Simulation summary

Formula & Symmetry & Theory & Remark & Result \\
\hline
LaAu(CO3)2 & C2/c, No. 15 & r2SCAN meta-GGA & - & elastic constant (C44) 6.0 GPa; elastic constant (C55) 19.0 GPa; elastic constant (C66) 63.3 GPa; elastic constant (C15) -3.3 GPa; elastic constant (C25) -5.4 GPa; elastic constant (C35) 45.7 GPa \\
Nb4Mn2In5 & P2/m, No. 10 & r2SCAN meta-GGA & - & elastic constant (C44) 69.5 GPa; elastic constant (C55) 54.0 GPa; elastic constant (C66) 71.6 GPa; elastic constant (C15) -16.7 GPa; elastic constant (C25) 9.3 GPa; elastic constant (C35) 10.7 GPa \\
Sr2MgIr4Sn3 & P-4m2, No. 115 & r2SCAN meta-GGA & - & elastic constant (C11) 159 GPa; elastic constant (C12) 66.1 GPa; elastic constant (C13) 96.1 GPa; elastic constant (C33) 164 GPa; elastic constant (C44) 36.4 GPa; elastic constant (C66) 46.2 GPa \\
Ba3In2Sn9 & Immm, No. 71 & r2SCAN meta-GGA & elastically unstable & elastic constant (C44) 11.4 GPa; elastic constant (C55) 9.5 GPa; elastic constant (C66) -2.0 GPa \\
Y8C5 & C2/m, No. 12 & r2SCAN meta-GGA & - & elastic constant (C11) 157 GPa; elastic constant (C12) 24.7 GPa; elastic constant (C13) 25.8 GPa; elastic constant (C22) 158 GPa; elastic constant (C23) 66.3 GPa; elastic constant (C33) 160 GPa \\
Cr3CoP4 & Pm, No. 6 & r2SCAN meta-GGA & - & elastic constant (C11) 231 GPa; elastic constant (C12) 36.1 GPa; elastic constant (C13) 66.8 GPa; elastic constant (C22) 152 GPa; elastic constant (C23) 41.4 GPa; elastic constant (C33) 226 GPa \\
sumanene (C21H12) & - & r2SCAN+rVV10 & - & elastic constant (C11) 28.6 GPa; elastic constant (C12) 7.6 GPa; elastic constant (C13) 5.9 GPa; elastic constant (C33) 20.8 GPa; elastic constant (C44) 3.3 GPa; elastic constant (C14) -1.8 GPa \\
Ta4MoS10 & Cm, No. 8 & r2SCAN+rVV10 & - & elastic constant (C11) 146 GPa; elastic constant (C12) 53.1 GPa; elastic constant (C13) 40.8 GPa; elastic constant (C22) 215 GPa; elastic constant (C23) 15.9 GPa; elastic constant (C33) 52.1 GPa \\
PdSnS & P213 & r2SCAN meta-GGA & - & elastic constant (C11) 184 GPa; elastic constant (C12) 63.4 GPa; elastic constant (C44) 43.6 GPa \\
NiVSe4 & Cm, No. 8 & r2SCAN+rVV10 & - & elastic constant (C44) 18.7 GPa; elastic constant (C55) 13.2 GPa; elastic constant (C66) 24.1 GPa; elastic constant (C15) -2.2 GPa; elastic constant (C25) -1.3 GPa; elastic constant (C35) -18.1 GPa \\
Rb2AgCl3 & Pnma, No. 62 & r2SCAN+rVV10 & - & elastic constant (C11) 28.1 GPa; elastic constant (C12) 18.7 GPa; elastic constant (C13) 14.8 GPa; elastic constant (C22) 33.6 GPa; elastic constant (C23) 14.0 GPa; elastic constant (C33) 32.7 GPa \\
Ni2CrO2(BO3) & Pbam & r2SCAN+U & - & elastic constant (C44) 53.0 GPa; elastic constant (C55) 79.2 GPa; elastic constant (C66) 127 GPa \\
InNbO4 & Cmmm & r2SCAN meta-GGA & - & elastic constant (C11) 478 GPa; elastic constant (C12) 35.7 GPa; elastic constant (C13) 158 GPa; elastic constant (C22) 279 GPa; elastic constant (C23) 120 GPa; elastic constant (C33) 451 GPa \\
MgZnV2O6 & Cm & r2SCAN+U & - & elastic constant (C11) 152 GPa; elastic constant (C12) 83.2 GPa; elastic constant (C13) 54.1 GPa; elastic constant (C22) 194 GPa; elastic constant (C23) 108 GPa; elastic constant (C33) 153 GPa \\
AcHIBr & R3m & r2SCAN+rVV10 & - & elastic constant (C11) 68.9 GPa; elastic constant (C12) 16.8 GPa; elastic constant (C13) 8.4 GPa; elastic constant (C33) 24.3 GPa; elastic constant (C44) 6.8 GPa; elastic constant (C14) 1.6 GPa \\
MgIr4B4 & P42/n & r2SCAN meta-GGA & - & elastic constant (C16) 11.6 GPa \\